Simulation summary

Within DFT (PBEsol), a (100)-oriented surface of La2Sb (I4/mmm) (slab thickness = 4.6 Å) is found to have a mean distance to the nearest neighbour of 3.183 Å, a distance between the film's outermost nuclei of 3.156 Å and a shortest distance between two atoms of 3.150 Å.
The (010) surface of Ga4PAsSb2 (Cm) (4.1 Å film) was studied in DFT (PBEsol), where its mean distance to the nearest neighbour equals 2.406 Å, its distance between the film's outermost nuclei equals 3.031 Å and its shortest distance between two atoms equals 2.294 Å.
A (10-10)-oriented surface of ScGaN2 (R-3m) (slab thickness = 5.4 Å) was studied in DFT (PBE), where its mean distance to the nearest neighbour equals 1.942 Å and its shortest distance between two atoms equals 1.853 Å.
A (010)-oriented surface of Lu2InAl2As (Amm2) (slab thickness = 4.2 Å) was studied in DFT (PBE), where its mean distance to the nearest neighbour equals 2.824 Å, its distance between the film's outermost nuclei equals 2.758 Å and its shortest distance between two atoms equals 2.687 Å.
A (11-20)-oriented surface of TaWN2 (P-6m2) (slab thickness = 4.4 Å) was studied in DFT (PBE), where its mean distance to the nearest neighbour equals 2.108 Å, its distance between the film's outermost nuclei equals 2.773 Å and its shortest distance between two atoms equals 2.069 Å.
Within DFT (PBEsol), a (11-20)-oriented surface of millerite (nickel(II) sulfide) (slab thickness = 18.8 Å) is found to have a mean distance to the nearest neighbour of 2.198 Å, a distance between the film's outermost nuclei of 17.46 Å and a shortest distance between two atoms of 2.163 Å.
A (100)-oriented surface of PtCdPb (P4/nmm) (slab thickness = 9.5 Å) was studied in DFT (PBE), where its mean distance to the nearest neighbour equals 2.769 Å, its distance between the film's outermost nuclei equals 7.782 Å and its shortest distance between two atoms equals 2.680 Å.
A sheet of rhombohedral CrCl3 (R-3) (2 layers) was studied in rev-vdW-DF2, where its mean distance to the nearest neighbour equals 2.342 Å, its height between the outermost atoms equals 8.419 Å and its mean spacing of the layers equals 5.752 Å.
Within DFT (PBEsol), a (110)-oriented surface of CoTi (Pm-3m) (slab thickness = 12.5 Å) (remark: doubtful) is found to have a mean distance to the nearest neighbour of 2.473 Å, a distance between the film's outermost nuclei of 10.47 Å and a shortest distance between two atoms of 2.347 Å.
Within DFT (PBEsol), a (100)-oriented surface of D023 zirconium trialuminide (slab thickness = 10.0 Å) is found to have a mean distance to the nearest neighbour of 2.813 Å, a distance between the film's outermost nuclei of 8.323 Å and a shortest distance between two atoms of 2.778 Å.
Within DFT (PBEsol), a (110) film of YNbPd (about 9 Å thick, with Ni for the outermost Pd) is found to have a mean distance to the nearest neighbour of 2.668 Å, a height between the outermost atoms of 7.333 Å and a distance from a replaced site to the nearest atom of the rest of the film of 2.486 Å.
The (100) surface of NiIrSi2 (Pmn21) (5.2 Å film) was studied in r2SCAN meta-GGA, where its mean distance to the nearest neighbour equals 2.288 Å, its distance between the film's outermost nuclei equals 3.390 Å and its shortest distance between two atoms equals 2.243 Å.